Relaxed structures from a DFT study of an ordered monolayer of the phosphonic acid C6H2F5O3P (R-PO(OH)2 → RPO3H* + H*, R = pentafluorophenyl, H* on a surface anion) on bare rutile SnO2(110)

They can include metastable forms, forms that only their symmetry keeps from distorting, and reference structures, such as a clean host or a free molecule. Many lattices were held, and may come from another functional. Learned potentials proposed many of the starting structures, and made any amorphous part.

A slab (12 C, 10 F, 4 H, 54 O, 2 P and 24 Sn atoms), relaxed in rev-vdW-DF2 with the first 36 atoms held:
106
Lattice="7.8635 5.4987 0 -3.8451 5.4987 0 0 0 42" pbc="T T F"
O 0.697 4.582 1
O 3.318 6.415 1
O 5.939 8.248 1
Sn -0.614 3.666 2.164
Sn 2.007 5.498 2.164
Sn 4.628 7.331 2.164
O 0.594 1.937 2.285
O 3.216 3.77 2.285
O -1.823 5.394 2.286
O 5.837 5.603 2.285
O 0.799 7.226 2.286
O 3.42 9.059 2.286
Sn 2.619 1.833 2.57
Sn 5.24 3.666 2.57
Sn 7.861 5.499 2.57
O 0.697 4.582 3.616
O 3.318 6.415 3.616
O 5.939 8.248 3.616
O 2.619 1.833 4.556
O 5.24 3.666 4.556
O 7.861 5.499 4.556
Sn 0.696 4.582 5.634
Sn 3.317 6.415 5.634
Sn 5.939 8.248 5.634
O 0.139 2.589 5.745
O 2.76 4.421 5.745
O -1.367 4.743 5.744
O 5.381 6.254 5.745
O 1.254 6.576 5.744
O 3.875 8.409 5.744
Sn 1.308 0.917 5.898
Sn 3.929 2.749 5.898
Sn 6.551 4.582 5.898
O 2.619 1.833 7.166
O 5.24 3.666 7.166
O 7.861 5.499 7.166
O 0.696 4.591 7.775
O 3.314 6.423 7.779
O 5.93 8.253 7.78
Sn -0.62 3.666 9.097
Sn 2.008 5.504 9.11
Sn 4.63 7.336 9.116
Sn 2.609 1.833 9.244
O 0.558 1.984 9.171
Sn 5.242 3.674 9.236
O 3.183 3.813 9.198
O -1.795 5.349 9.191
O 5.81 5.655 9.177
O 0.824 7.188 9.22
O 3.455 9.022 9.2
Sn -0.003 0.006 9.255
O 0.686 4.567 10.44
O -1.909 2.743 10.48
O 3.331 6.417 10.453
O -0.003 0.026 11.319
O 2.551 1.827 11.306
O 5.252 3.716 11.285
O 2.751 4.434 12.445
O 1.242 6.593 12.436
Sn 3.911 2.765 12.528
Sn 0.701 4.599 12.51
Sn 3.314 6.414 12.547
O -1.351 4.748 12.592
O 5.366 6.259 12.636
Sn 5.935 8.253 12.574
O 3.875 8.393 12.563
Sn 2.717 10.082 12.638
Sn 1.293 0.907 12.694
O 0.145 2.618 12.679
O 5.181 3.67 13.899
O 2.617 1.929 13.955
O 4.018 10.938 13.975
O -2.003 2.863 14.634
O 0.925 4.822 14.61
O 3.051 6.302 14.625
H -0.677 7.117 14.745
H 1.42 8.589 14.722
H 7.356 5.826 14.918
P 1.719 5.98 15.352
H 0.367 3.645 15.509
O 0.838 7.195 15.55
P -1.34 2.259 15.885
O 6.63 6.25 15.917
O 0.1 2.863 16.093
F 4.277 4.483 16.262
F -2.079 5.093 16.361
C 2.119 5.223 16.953
C 3.293 4.49 17.175
C 5.515 8.391 17.245
C -2.594 4.273 17.306
F -0.005 5.859 17.867
C 1.171 5.203 17.988
C 3.515 3.768 18.345
C -3.333 4.856 18.331
F 5.191 6.278 18.325
C 4.964 7.608 18.264
F 0.369 0.694 18.409
F 0.838 8.623 18.539
C 1.361 4.477 19.159
C 2.538 3.75 19.337
C 4.169 8.159 19.268
C 3.958 9.537 19.306
F 0.407 4.459 20.111
F 3.622 7.368 20.212
F 3.224 10.077 20.29
F 2.735 3.052 20.465

A slab (12 C, 10 F, 4 H, 54 O, 2 P and 24 Sn atoms), relaxed in rev-vdW-DF2 with the first 36 atoms held:
106
Lattice="-9.0874 1.8329 0 1.2239 -7.3316 0 0 0 42" pbc="T T F"
O -0.701 -4.583 1
O -7.167 -0.917 1
O -4.546 0.916 1
Sn -2.011 -5.499 2.164
Sn 0.61 -3.666 2.164
Sn -5.856 0 2.164
O -5.841 -5.604 2.286
O -3.22 -3.771 2.286
O -7.269 -3.562 2.285
O -0.599 -1.938 2.286
O -4.648 -1.729 2.285
O -2.027 0.104 2.285
Sn -5.245 -3.666 2.57
Sn -2.623 -1.833 2.57
Sn -0.002 0 2.57
O -0.701 -4.583 3.616
O -7.167 -0.917 3.616
O -4.546 0.916 3.616
O -5.245 -3.666 4.556
O -2.624 -1.833 4.556
O -0.003 0 4.556
Sn -0.701 -4.582 5.634
Sn -7.167 -0.917 5.634
Sn -4.546 0.916 5.634
O -1.258 -6.576 5.745
O -2.765 -4.422 5.744
O -7.725 -2.91 5.745
O -0.144 -2.589 5.744
O -5.103 -1.077 5.745
O -6.61 1.077 5.744
Sn -6.555 -4.582 5.898
Sn -3.934 -2.749 5.898
Sn -1.313 -0.916 5.898
O -5.245 -3.666 7.166
O -2.623 -1.833 7.166
O -0.002 0 7.166
O -0.698 -4.589 7.778
O -7.17 -0.92 7.775
O -4.533 0.907 7.78
Sn -2.007 -5.503 9.115
Sn 0.608 -3.67 9.111
Sn -5.852 -0.002 9.096
O -5.806 -5.651 9.173
O -3.187 -3.82 9.179
O -7.295 -3.517 9.197
O -0.569 -1.982 9.197
Sn -2.624 -1.841 9.237
O -4.68 -1.689 9.196
O -2.054 0.142 9.216
Sn -9.082 1.832 9.244
Sn -5.241 -3.672 9.251
O -7.16 -0.902 10.445
O -3.337 -6.405 10.468
O -0.709 -4.582 10.456
O -5.199 -3.727 11.311
O -2.653 -1.846 11.295
O -9.035 1.813 11.302
O -7.699 -2.946 12.445
O -1.24 -6.577 12.51
O -0.138 -2.612 12.47
Sn -7.157 -0.956 12.519
Sn -0.67 -4.611 12.557
O -2.728 -4.442 12.645
Sn -3.925 -2.77 12.644
O -5.105 -1.09 12.557
Sn -1.307 -0.929 12.554
Sn -4.523 0.895 12.553
Sn -6.521 -4.599 12.658
O -6.594 1.035 12.69
O 1.161 -7.314 13.929
O -2.628 -1.77 13.934
O -5.271 -3.594 13.965
O -0.401 -4.496 14.648
O -7.42 -1.107 14.612
O -4.372 0.774 14.61
H -2.079 -2.117 14.715
H 0.056 -0.552 14.745
H -4.75 -3.964 14.863
P 0.297 -3.294 15.34
O -0.589 -2.076 15.482
H -6.707 0.042 15.486
P -3.805 -5.885 15.832
O -3.883 -4.379 15.834
O -6.486 0.873 16.021
F -7.298 -3.992 16.104
F -4.832 -1.373 16.734
C -8.173 -1.956 16.973
C -7.425 -3.129 17.136
C -2.841 -6.501 17.23
C -4.109 -0.539 17.52
F -1.931 -4.378 17.846
F 0.146 -1.776 18.049
C -2.053 -5.702 18.063
C -8.234 -1.091 18.078
C -6.765 -3.446 18.32
F -6.059 -4.585 18.438
C -3.441 -1.096 18.605
F -3.549 -2.407 18.882
C -1.362 -6.238 19.15
C -7.563 -1.374 19.266
C -6.829 -2.552 19.389
C -2.669 -0.271 19.423
F -0.623 -5.441 19.95
F -7.639 -0.524 20.308
F -6.201 -2.834 20.541
F -2.015 -0.787 20.474

A slab (12 C, 10 F, 4 H, 54 O, 2 P and 24 Sn atoms), relaxed in rev-vdW-DF2 with the first 36 atoms held:
106
Lattice="-9.0874 1.8329 0 1.2239 -7.3316 0 0 0 42" pbc="T T F"
O -0.701 -4.583 1
O -7.167 -0.917 1
O -4.546 0.916 1
Sn -2.011 -5.499 2.164
Sn 0.61 -3.666 2.164
Sn -5.856 0 2.164
O -5.841 -5.604 2.286
O -3.22 -3.771 2.286
O -7.269 -3.562 2.285
O -0.599 -1.938 2.286
O -4.648 -1.729 2.285
O -2.027 0.104 2.285
Sn -5.245 -3.666 2.57
Sn -2.623 -1.833 2.57
Sn -0.002 0 2.57
O -0.701 -4.583 3.616
O -7.167 -0.917 3.616
O -4.546 0.916 3.616
O -5.245 -3.666 4.556
O -2.624 -1.833 4.556
O -0.003 0 4.556
Sn -0.701 -4.582 5.634
Sn -7.167 -0.917 5.634
Sn -4.546 0.916 5.634
O -1.258 -6.576 5.745
O -2.765 -4.422 5.744
O -7.725 -2.91 5.745
O -0.144 -2.589 5.744
O -5.103 -1.077 5.745
O -6.61 1.077 5.744
Sn -6.555 -4.582 5.898
Sn -3.934 -2.749 5.898
Sn -1.313 -0.916 5.898
O -5.245 -3.666 7.166
O -2.623 -1.833 7.166
O -0.002 0 7.166
O -0.697 -4.592 7.777
O -7.171 -0.916 7.776
O -4.535 0.909 7.78
Sn -2.008 -5.504 9.115
Sn 0.609 -3.669 9.11
Sn -5.852 -0.001 9.098
O -5.805 -5.649 9.178
O -3.187 -3.822 9.176
Sn -5.239 -3.669 9.25
O -7.295 -3.517 9.196
O -0.569 -1.983 9.198
Sn -2.626 -1.843 9.242
O -4.68 -1.688 9.187
O -2.055 0.14 9.215
Sn -9.083 1.832 9.238
O -7.153 -0.906 10.449
O -0.71 -4.577 10.451
O -4.56 0.917 10.472
O -5.2 -3.706 11.309
O -2.673 -1.847 11.301
O -9.039 1.807 11.292
O -7.706 -2.939 12.438
O -1.237 -6.573 12.477
Sn -0.674 -4.607 12.547
O -0.141 -2.606 12.47
Sn -7.162 -0.95 12.525
Sn -1.318 -0.929 12.546
Sn -6.529 -4.598 12.628
O -2.73 -4.439 12.62
O -5.109 -1.094 12.632
Sn -4.518 0.893 12.56
Sn -3.932 -2.782 12.675
O -6.586 1.034 12.68
O 1.159 -7.313 13.91
O -2.625 -1.77 13.942
O -5.287 -3.643 13.971
O -3.001 -6.416 14.609
O -0.428 -4.488 14.637
O -7.437 -1.108 14.623
H -2.041 -2.078 14.725
H 0.067 -0.537 14.731
H -5.053 -4.329 14.829
P 0.274 -3.292 15.335
O -0.619 -2.079 15.478
H -6.239 -0.719 15.717
O -4.981 -5.248 15.754
P -3.849 -6.242 15.881
F -7.644 -4.152 16.236
O -5.589 -0.317 16.375
C -8.218 -1.963 16.974
C -2.742 -5.765 17.225
C -7.582 -3.195 17.185
F -2.884 -0.561 17.182
F -3.618 -3.531 17.362
C -1.832 -6.687 17.762
C -2.822 -4.51 17.845
F -8.671 0.202 17.905
C -8.123 -1.021 18.012
C -6.863 -3.479 18.343
F -6.258 -4.666 18.519
C -1.087 -6.408 18.905
C -2.085 -4.208 18.989
C -7.416 -1.284 19.183
C -6.776 -2.51 19.343
F -1.453 0.019 19.412
C -1.232 -5.169 19.529
F -2.184 -2.997 19.569
F -7.331 -0.352 20.151
F -6.087 -2.77 20.464
F -0.523 -4.89 20.637

A slab (6 C, 5 F, 2 H, 35 O, 1 P and 16 Sn atoms), relaxed in rev-vdW-DF2 with the first 24 atoms held:
65
Lattice="5.2423 3.6658 0 -3.8451 5.4987 0 0 0 42" pbc="T T F"
O 0.697 4.582 1
O 3.318 6.415 1
Sn -0.614 3.666 2.164
Sn 2.007 5.498 2.164
O 0.594 1.937 2.285
O 3.216 3.77 2.285
O -1.823 5.394 2.286
O 0.799 7.226 2.286
Sn 2.619 1.833 2.57
Sn 5.24 3.666 2.57
O 0.697 4.582 3.616
O 3.318 6.415 3.616
O 2.619 1.833 4.556
O 5.24 3.666 4.556
Sn 0.696 4.582 5.634
Sn 3.317 6.415 5.634
O 0.139 2.589 5.745
O 2.76 4.421 5.745
O -1.367 4.743 5.744
O 1.254 6.576 5.744
Sn 1.308 0.917 5.898
Sn 3.93 2.749 5.898
O 2.619 1.833 7.166
O 5.24 3.666 7.166
O -1.908 2.749 7.777
O 0.691 4.567 7.777
Sn -0.609 3.66 9.131
Sn 2.011 5.492 9.082
O 0.57 1.972 9.229
O 3.188 3.81 9.178
O -1.791 5.347 9.213
O 0.835 7.176 9.156
Sn -1.215 7.328 9.246
Sn 1.394 9.153 9.245
O 0.72 4.599 10.453
O 3.295 6.397 10.45
O -1.162 7.339 11.308
O 1.364 9.109 11.308
O 0.154 2.571 12.409
O -1.365 4.738 12.418
Sn -1.92 2.75 12.532
Sn 0.69 4.578 12.543
Sn -2.526 6.399 12.532
O 2.751 4.427 12.643
Sn 3.928 2.752 12.698
O 1.26 6.565 12.681
O -3.767 5.492 13.967
O -1.25 7.255 13.961
O -1.649 2.862 14.566
O 0.477 4.366 14.593
H -0.028 0.64 14.745
H 2.037 2.076 14.747
P -0.329 3.246 15.312
O 0.531 2.019 15.591
F 0.022 6.16 16.554
C -0.99 3.993 16.825
C -0.828 5.333 17.202
F 3.156 5.588 17.276
C -1.887 3.225 17.582
C -1.549 5.888 18.259
C -2.615 3.756 18.64
F -1.384 7.183 18.589
C -2.449 5.101 18.974
F 1.765 6.656 19.336
F -3.147 5.632 19.991

A slab (6 C, 5 F, 2 H, 35 O, 1 P and 16 Sn atoms), relaxed in rev-vdW-DF2 with the first 24 atoms held:
65
Lattice="-6.4663 3.6658 0 -5.2423 -3.6658 0 0 0 42" pbc="T T F"
O -7.167 -0.917 1
O -4.546 0.916 1
Sn -5.856 0 2.164
Sn -3.235 1.833 2.164
O -4.648 -1.729 2.285
O -9.686 -0.105 2.286
O -2.027 0.104 2.285
O -7.065 1.728 2.286
Sn -2.623 -1.833 2.57
Sn -0.002 0 2.57
O -7.167 -0.917 3.616
O -4.546 0.916 3.616
O -2.624 -1.833 4.556
O -0.003 0 4.556
Sn -7.167 -0.917 5.634
Sn -4.546 0.916 5.634
O -5.103 -1.077 5.745
O -9.231 -0.756 5.744
O -2.482 0.756 5.745
O -6.61 1.077 5.744
Sn -3.934 -2.749 5.898
Sn -1.313 -0.916 5.898
O -2.623 -1.833 7.166
O -0.002 0 7.166
O -7.169 -0.92 7.778
O -4.541 0.917 7.779
Sn -5.858 0.001 9.097
Sn -3.233 1.832 9.12
Sn -5.241 -3.665 9.245
Sn -2.626 -1.836 9.245
O -4.679 -1.685 9.194
O -9.654 -0.151 9.179
O -2.056 0.147 9.203
O -7.037 1.688 9.203
O -7.157 -0.904 10.455
O -4.56 0.911 10.454
O -11.686 0.002 11.307
O -9.104 1.814 11.308
O -2.473 0.748 12.43
Sn -7.183 -0.914 12.546
O -9.248 -0.73 12.482
Sn -4.541 0.929 12.539
O -5.117 -1.062 12.642
O -6.596 1.057 12.608
Sn -7.769 2.735 12.572
Sn -3.947 -2.733 12.662
O -9.035 1.814 13.966
O -6.469 3.604 13.968
O -7.392 -1.109 14.601
O -4.282 1.054 14.583
H -2.663 -1.211 14.75
H -0.583 0.255 14.744
P -2.943 1.417 15.305
O -2.078 0.184 15.536
F -7.722 0.593 16.67
C -8.776 -1.56 16.873
C -8.536 -0.258 17.33
F -4.651 0.035 17.271
C -4.384 1.306 17.65
C -9.134 0.231 18.493
C -4.991 1.771 18.81
F -8.893 1.491 18.904
C -9.984 -0.589 19.233
F -5.81 0.975 19.525
F -10.559 -0.123 20.354

A slab (6 C, 5 F, 2 H, 35 O, 1 P and 16 Sn atoms), relaxed in rev-vdW-DF2 with the first 24 atoms held:
65
Lattice="-6.4663 3.6658 0 -5.2423 -3.6658 0 0 0 42" pbc="T T F"
O -7.167 -0.917 1
O -4.546 0.916 1
Sn -5.856 0 2.164
Sn -3.235 1.833 2.164
O -4.648 -1.729 2.285
O -9.686 -0.105 2.286
O -2.027 0.104 2.285
O -7.065 1.728 2.286
Sn -2.623 -1.833 2.57
Sn -0.002 0 2.57
O -7.167 -0.917 3.616
O -4.546 0.916 3.616
O -2.624 -1.833 4.556
O -0.003 0 4.556
Sn -7.167 -0.917 5.634
Sn -4.546 0.916 5.634
O -5.103 -1.077 5.745
O -9.231 -0.756 5.744
O -2.482 0.756 5.745
O -6.61 1.077 5.744
Sn -3.934 -2.749 5.898
Sn -1.313 -0.916 5.898
O -2.623 -1.833 7.166
O -0.002 0 7.166
O -7.171 -0.918 7.779
O -4.546 0.926 7.776
Sn -5.854 0.004 9.094
Sn -3.238 1.832 9.123
O -4.679 -1.685 9.185
O -9.653 -0.147 9.194
Sn -0.001 0.001 9.239
O -2.058 0.15 9.191
O -7.04 1.687 9.211
Sn -2.628 -1.83 9.252
O -7.152 -0.902 10.448
O -4.549 0.889 10.462
O -5.25 -3.653 11.293
O -2.654 -1.82 11.325
O -9.263 -0.748 12.416
Sn -7.185 -0.892 12.517
O -2.453 0.764 12.462
Sn -3.967 -2.76 12.643
Sn -4.521 0.917 12.569
O -6.582 1.077 12.611
Sn -7.771 2.745 12.595
O -5.117 -1.064 12.666
O -9.093 1.824 13.97
O -6.495 3.628 13.979
O -7.537 -0.847 14.558
O -4.172 1.038 14.607
H -0.667 0.354 14.749
H -8.679 1.324 14.712
P -2.887 1.582 15.318
O -1.817 0.561 15.624
F -7.957 0.814 16.608
C -8.852 -1.411 16.845
C -8.727 -0.088 17.279
F -4.623 0.131 17.252
C -4.45 1.424 17.601
C -9.396 0.396 18.403
C -5.144 1.885 18.715
F -9.244 1.676 18.79
C -10.232 -0.456 19.122
F -5.962 1.062 19.401
F -10.885 -0.003 20.205

A slab (12 C, 10 F, 4 H, 86 O, 2 P and 40 Sn atoms), relaxed in rev-vdW-DF2 with the first 60 atoms held:
154
Lattice="13.1059 9.1646 0 -3.8451 5.4987 0 0 0 42" pbc="T T F"
O 0.697 4.582 1
O 3.318 6.415 1
O 5.939 8.248 1
O 8.56 10.081 1
O 11.181 11.913 1
Sn -0.614 3.666 2.164
Sn 2.007 5.498 2.164
Sn 4.628 7.331 2.164
Sn 7.249 9.164 2.164
Sn 9.871 10.997 2.164
O 0.594 1.937 2.285
O 3.216 3.77 2.285
O -1.823 5.394 2.286
O 5.837 5.603 2.285
O 0.799 7.226 2.286
O 8.458 7.436 2.285
O 3.42 9.059 2.286
O 11.079 9.269 2.285
O 6.041 10.892 2.286
O 8.662 12.725 2.286
Sn 2.619 1.833 2.57
Sn 5.24 3.666 2.57
Sn 7.861 5.498 2.57
Sn 10.483 7.331 2.57
Sn 13.104 9.164 2.57
O 0.697 4.582 3.616
O 3.318 6.415 3.616
O 5.939 8.248 3.616
O 8.56 10.08 3.616
O 11.181 11.913 3.616
O 2.619 1.833 4.556
O 5.24 3.666 4.556
O 7.861 5.499 4.556
O 10.482 7.332 4.556
O 13.103 9.165 4.556
Sn 0.696 4.582 5.634
Sn 3.317 6.415 5.634
Sn 5.939 8.248 5.634
Sn 8.56 10.081 5.634
Sn 11.181 11.914 5.634
O 0.139 2.589 5.745
O 2.76 4.421 5.745
O -1.368 4.743 5.744
O 5.381 6.254 5.745
O 1.254 6.576 5.744
O 8.002 8.087 5.745
O 3.875 8.409 5.744
O 10.624 9.92 5.745
O 6.496 10.242 5.744
O 9.117 12.075 5.744
Sn 1.308 0.917 5.898
Sn 3.93 2.749 5.898
Sn 6.551 4.582 5.898
Sn 9.172 6.415 5.898
Sn 11.793 8.248 5.898
O 2.619 1.833 7.166
O 5.24 3.666 7.166
O 7.861 5.498 7.166
O 10.483 7.331 7.166
O 13.104 9.164 7.166
O 0.722 4.591 7.769
O 3.307 6.398 7.774
O 5.96 8.254 7.776
O 8.542 10.06 7.77
O 11.185 11.907 7.753
Sn -0.6 3.67 9.048
Sn 2.01 5.493 9.138
Sn 4.633 7.327 9.068
Sn 7.256 9.162 9.142
Sn 9.861 10.985 9.05
O 0.558 1.981 9.174
O 3.185 3.801 9.237
O -1.79 5.338 9.157
O 5.809 5.643 9.174
O 0.823 7.177 9.224
O 8.44 7.476 9.236
O 3.455 9.01 9.155
Sn 1.404 9.161 9.246
O 11.052 9.319 9.173
O 6.08 10.853 9.224
Sn 4.018 10.989 9.245
O 8.704 12.676 9.156
Sn -1.237 7.317 9.262
Sn 6.656 12.836 9.261
Sn 9.262 14.659 9.262
O 3.342 6.434 10.439
O 5.914 8.231 10.442
O 11.178 11.919 10.387
O 0.66 4.556 10.451
O 8.6 10.107 10.458
O -3.837 5.486 11.309
O -1.302 7.25 11.335
O 1.449 9.168 11.305
O 3.995 10.95 11.302
O 6.742 12.875 11.331
Sn -1.932 2.761 12.387
O 2.766 4.401 12.393
O 1.253 6.569 12.404
O 8.023 8.078 12.4
O 6.507 10.241 12.406
Sn 0.704 4.585 12.55
Sn 3.314 6.412 12.516
Sn 0.077 8.221 12.525
Sn 5.943 8.25 12.518
Sn 5.356 11.912 12.522
O 5.376 6.26 12.606
Sn 8.555 10.076 12.565
O 0.088 2.606 12.675
Sn 6.549 4.586 12.688
O -1.363 4.701 12.703
O 3.88 8.4 12.653
O 10.624 9.975 12.686
O 9.157 12.056 12.708
Sn 1.254 0.886 12.762
Sn 11.844 8.29 12.76
O 1.363 9.088 13.95
O 4.103 10.99 13.947
O -0.008 0.011 14.032
O -1.148 7.335 13.969
O 6.614 12.759 13.95
O 3.148 6.199 14.548
O 6.197 8.338 14.546
O 0.991 4.741 14.589
O 8.307 9.86 14.618
H 4.656 3.919 14.734
H 7.845 6.134 14.732
H 2.592 2.457 14.76
H 9.927 7.55 14.759
P 2.326 5.123 15.314
P 7.508 8.716 15.312
O 3.164 3.891 15.624
O 8.376 7.494 15.576
F 2.992 8.028 16.432
F 7.547 11.652 16.545
C 1.743 5.994 16.793
C 6.797 9.391 16.835
C 2.063 7.322 17.114
C 6.797 10.742 17.201
F 5.927 7.212 17.282
F 0.444 4.079 17.358
C 0.789 5.363 17.604
C 5.991 8.528 17.592
C 1.432 7.997 18.158
C 6.013 11.217 18.253
F 1.752 9.278 18.425
F 9.872 7.024 18.581
C 5.205 8.977 18.646
C 0.155 6.013 18.657
C 0.473 7.345 18.928
C 5.21 10.333 18.972
F 4.427 8.119 19.337
F -0.764 5.377 19.407
F -0.137 7.989 19.935
F 4.45 10.786 19.982

A slab (12 C, 10 F, 4 H, 86 O, 2 P and 40 Sn atoms), relaxed in rev-vdW-DF2 with the first 60 atoms held:
154
Lattice="4.0184 10.9975 0 -9.0874 1.8329 0 0 0 42" pbc="T T F"
O -4.546 0.916 1
O -1.925 2.749 1
O 0.697 4.582 1
O -5.77 8.248 1
O -3.148 10.081 1
Sn -3.235 1.833 2.164
Sn -0.614 3.666 2.164
Sn 2.007 5.498 2.164
Sn -4.459 9.164 2.164
Sn -1.838 10.997 2.164
O -7.065 1.728 2.286
O 0.594 1.937 2.285
O -4.444 3.561 2.286
O -1.823 5.394 2.286
O -5.872 5.603 2.285
O 0.799 7.226 2.286
O -3.251 7.436 2.285
O -0.63 9.269 2.285
O -5.668 10.892 2.286
O 1.992 11.102 2.285
Sn -0.002 0 2.57
Sn -6.468 3.666 2.57
Sn -3.847 5.499 2.57
Sn -1.226 7.331 2.57
Sn 1.395 9.164 2.57
O -4.546 0.916 3.616
O -1.924 2.749 3.616
O 0.697 4.582 3.616
O -5.77 8.248 3.616
O -3.148 10.08 3.616
O -0.003 0 4.556
O -6.469 3.666 4.556
O -3.848 5.499 4.556
O -1.226 7.332 4.556
O 1.395 9.165 4.556
Sn -4.546 0.916 5.634
Sn -1.925 2.749 5.634
Sn 0.696 4.582 5.634
Sn -5.77 8.248 5.634
Sn -3.149 10.081 5.634
O -2.482 0.756 5.745
O 0.139 2.589 5.745
O -3.989 2.91 5.744
O -1.367 4.743 5.744
O -6.327 6.254 5.745
O 1.254 6.576 5.744
O -3.706 8.087 5.745
O -1.085 9.92 5.745
O -5.213 10.242 5.744
O -2.591 12.075 5.744
Sn -7.779 2.749 5.898
Sn -5.158 4.582 5.898
Sn -2.537 6.415 5.898
Sn 0.084 8.248 5.898
Sn 2.706 10.081 5.898
O -0.002 0 7.166
O -6.468 3.666 7.166
O -3.847 5.499 7.166
O -1.226 7.331 7.166
O 1.395 9.164 7.166
O -4.542 0.93 7.774
O -1.949 2.733 7.768
O 0.706 4.578 7.753
O -5.746 8.262 7.774
O -3.175 10.087 7.779
Sn -0.626 3.661 9.04
Sn -3.24 1.829 9.133
O 0.832 7.172 9.148
Sn -7.063 7.342 9.053
Sn -4.46 9.169 9.149
Sn -1.844 10.994 9.079
Sn -0.001 0.01 9.249
O -7.036 1.69 9.194
O 0.564 1.992 9.159
O -4.412 3.523 9.23
O -1.789 5.345 9.166
O -5.899 5.648 9.212
O -3.284 7.485 9.187
O -0.665 9.312 9.16
O -5.644 10.855 9.239
O 1.958 11.14 9.221
Sn -6.471 3.665 9.252
Sn -3.839 5.508 9.262
Sn -1.226 7.333 9.26
Sn 1.381 9.153 9.26
O -1.878 2.768 10.445
O 0.7 4.575 10.382
O -0.557 11.904 10.435
O -5.807 8.225 10.465
O -3.126 10.091 10.456
O 0.022 0.074 11.313
O -6.543 3.719 11.327
O -3.807 5.538 11.335
O -1.171 7.276 11.296
O 1.32 9.092 11.326
O -2.482 0.755 12.365
O -3.991 2.918 12.39
Sn 0.701 4.581 12.378
O -5.225 10.256 12.413
Sn -4.541 0.915 12.514
Sn -1.92 2.731 12.533
O -3.718 8.076 12.451
Sn 2.678 10.082 12.52
Sn -5.145 4.588 12.578
Sn -5.76 8.255 12.571
O -1.097 9.945 12.611
Sn -3.148 10.064 12.551
O -2.588 12.066 12.616
O 0.172 2.623 12.741
Sn -7.764 2.735 12.708
O -1.315 4.709 12.654
O -6.362 6.258 12.673
Sn -2.486 6.446 12.715
O 1.26 6.516 12.722
Sn 0.03 8.217 12.757
O -6.413 3.692 13.994
O -3.886 5.482 13.967
O -1.257 7.341 14.006
O 1.407 9.254 13.957
O 3.919 11.015 13.953
O -4.317 1.095 14.54
O -2.186 2.589 14.558
O -5.538 8.468 14.629
O -3.438 10.008 14.59
H 1.981 8.955 14.743
H -5.077 12.204 14.737
H -5.846 3.36 14.771
H -3.772 4.9 14.779
P -3.496 2.177 15.308
P -4.76 9.624 15.329
O -4.35 3.386 15.641
O -5.648 10.844 15.559
F -4.719 6.692 16.539
C -2.846 1.242 16.725
F -0.695 10.731 16.775
F -0.919 2.652 16.92
C -4.15 8.995 16.908
C 0.545 11.072 17.187
C -1.581 1.524 17.26
C -4.133 7.649 17.291
F -3.478 11.221 17.443
C -3.514 9.907 17.761
C -0.937 0.662 18.145
C 1.167 10.199 18.075
C -3.505 7.228 18.462
F 0.54 9.072 18.474
C 2.447 10.484 18.542
F 0.291 0.955 18.613
F -3.502 5.926 18.804
C -2.874 9.511 18.929
C -2.869 8.161 19.279
F 3.064 9.634 19.38
F -2.252 10.412 19.713
F -2.252 7.76 20.402
